| compound | symmetry | case | functional | remark | surface energy γ [J/m2] |
|---|---|---|---|---|---|
| Rb2ReI6(111) surface | Fm-3m | thickness t = 13.0 Å | r2SCAN | not the ground state | 0.06 |
| Y4N3 | R-3m | (11-20) surface, 8.6 Å film | HSE06 | doubtful: it includes the strain energy of another functional's geometry | 1.86 |
| Ta2MoN3(010) surface | Pmc21 | thickness t = 8.9 Å | PBEsol | - | 3.15 |
| Rh3BSn(100) surface | I4/mcm | thickness t = 5.7 Å | r²SCAN+SOC | doubtful: it includes the strain energy of another functional's geometry | 1.67 |
| BaSr2Mg2In2(11-20) surface | R-3m | thickness t = 7.8 Å | SG4 | doubtful: it includes the strain energy of another functional's geometry | 0.66 |
| Ta3Mo8(001) surface | C2/m | thickness t = 11.9 Å | r2SCAN | - | 3.44 |
| HgZn2S2Se(11-20) surface | P3m1 | thickness t = 9.9 Å | Stillinger-Weber (force field) | - | 0.88 |
| BaAu2Sn | R-3m | (10-10) surface, 8.2 Å film | HSE06 | doubtful: it includes the strain energy of another functional's geometry | 0.57 |
| SrPd2In | P63/mmc | (11-20) surface, 9.2 Å film | HSE06 | doubtful: it includes the strain energy of another functional's geometry | 0.86 |
| Rb2HgGeSe4(001) surface | I-42m | thickness t = 17.3 Å | PET-OMat-S (machine-learned potential) | - | 0.42 |
| RuCoNi(100) surface | C2/m | thickness t = 15.7 Å | SOGGA | doubtful: it includes the strain energy of another functional's geometry | 2.80 |
| Ta2InSe2S2(100) surface | Imm2 | thickness t = 6.8 Å | r²SCAN+SOC | doubtful: it includes the strain energy of another functional's geometry | 0.88 |
| Cd2Zn3Se2Te3 | Cm | (010) surface, 6.4 Å film | HSE06 | - | 0.30 |
| AgF2(101) surface | I4/mcm | thickness t = 3.7 Å | MS0 | doubtful: it includes the strain energy of another functional's geometry | 0.27 |
| BaPb4Se5(010) surface | Immm | thickness t = 6.2 Å | HSE06 | - | 0.14 |
| CoCu2Al2(110) surface | I4mm | thickness t = 6.3 Å | r2SCAN | - | 1.46 |
| MgHfPtPd(110) surface | F-43m | thickness t = 9.1 Å | PBEsol | - | 1.55 |
| V5Cu(010) surface | Cmmm | thickness t = 18.0 Å | PBEsol | - | 3.14 |
| hcp Ca(0001) surface | - | thickness t = 9.6 Å | HSE06 | doubtful: it includes the strain energy of another functional's geometry | 0.46 |
| Sc3Ag2Ga4(110) surface | C2/m | thickness t = 11.8 Å | SevenNet-l3i5 (machine-learned potential) | - | 0.99 |
| CaAu2Zn5(100) surface | Immm | thickness t = 9.5 Å | r²SCAN+SOC | doubtful: it includes the strain energy of another functional's geometry | 0.97 |
| AlY(110) surface | Pm-3m | thickness t = 15.1 Å | PBEsol | - | 1.24 |
| AgIn8(100) surface | I4/mmm | thickness t = 14.7 Å | r2SCAN | - | 0.41 |
| Pt4ZnAl3 | I4/mmm | (100) surface, 8.0 Å film | r2SCAN | - | 1.50 |